When La2OsPd (space group Amm2) is calculated with PET-OMat-S (machine-learned potential) (remark: doubtful: it relaxed to a cell whose proportions differ from the given one's by over 8%), the volume per atom is 25 Å³/atom.